{"formula": "amine-functionalized monoclinic HfO₂(001) bearing 3.8 bridging NH₂ and 3.8 bridging OH groups per square nanometer", "case": "surface Hf atom (bonded to 5 O and N, and to Cl of the adsorbate; 1.3 Å below the adsorbate-free surface's top heavy atom) beside intact adsorbed Cl2, coverage 0.95 × 10¹⁴ cm⁻²", "xc": "r2SCAN ΔSCF on r2SCAN+rVV10 geometries", "remark": "its lab check passed, but had no case like this; the surface is metastable, as it has a lower form; its calibration, in a metal, may not carry over; at best metastable, as a reacted form is lower; a bond of the surface opens; less sure for a transition metal in a compound", "Hf 4f7/2 binding energy (referenced to the vacuum level of the adsorbate-free surface, calibrated to one measured line) [eV]": 20.68}